Calculated properties

Q: What does r²SCAN give for the asymmetric Σ3 [1-10] tilt grain boundary with (33-1)/(1 1 13) boundary planes in fcc Cu?
A: The shortest Cu-Cu distance is 2.39 Å.